First-principles data

Calculations on monoclinic Sn2Zr2S4SeTe3 in Pm (periodic 2/2 multilayer) with PBEsol yield a formation energy of -0.74 eV/atom.